Formula & Space group & System & Theory & Remark & Highest Γ-point phonon frequency [cm-1] \\
\hline
Hg2 S1 Sn1 Te2 & No. 156 & - & PBEsol & without LO-TO splitting & 205 \\
S1 Sb2 Te2 & No. 8 & - & PET-OMAD-S+D3(BJ) (machine-learned potential) & without LO-TO splitting & 250 \\
Al3 Cr1 Si2 Zr3 & No. 189 & - & PBEsol & without LO-TO splitting & 382 \\
C18H12AgS12 & No. 2 & - & rVV10 & without LO-TO splitting & 3016 \\
Ni3 Zr5 & No. 123 & - & SevenNet-0 (machine-learned potential) & without LO-TO splitting & 175 \\
beta-KrF2 & P42/mnm & at 8 GPa & r²SCAN+D3(BJ) & without LO-TO splitting & 557 \\
As1 Cl6 Cs1 & No. 166 & - & PET-MAD-S 1.6 (machine-learned potential) & without LO-TO splitting & 330 \\
Au1 Cl6 Cs2 Cu1 & No. 139 & - & MACE-MPA-0 (machine-learned potential) & without LO-TO splitting & 381 \\
wurtzite MgTe & - & - & PET-MAD-S 1.6+D3(BJ) (machine-learned potential) & without LO-TO splitting & 285 \\
As1 S2 Sn1 Y4 & No. 10 & - & PET-OMAD-S (machine-learned potential) & without LO-TO splitting & 276 \\
C8H16N2O8S2 & No. 2 & at 6 GPa & r²SCAN+D3(BJ) & without LO-TO splitting & 3398 \\
Ir2 Ni1 Os1 Ta2 Zn2 & No. 115 & - & PET-OMat-S (machine-learned potential) & doubtful: it relaxed to a cell whose proportions differ from the given one's by over 8%; without LO-TO splitting & 214 \\
As2 O6 Ra1 & No. 162 & - & PBEsol & without LO-TO splitting & 714 \\
Al2 C3 Zr5 & No. 166 & - & MACE-MPA-0 (machine-learned potential) & without LO-TO splitting & 589 \\
Mn2FePtNi8 & Cm & - & PBEsol & without LO-TO splitting & 307 \\
C24H12B2N4S4 & P-1 & - & HSE06+D3(BJ) & without LO-TO splitting & 3239 \\